{"compound": "rhombohedral MgHfSe₃ (magnesium hafnium selenide)", "space_group": "R3̄", "method": "DFT (r2SCAN)", "remark": "without LO-TO splitting", "top optical phonon [cm⁻¹]": 235}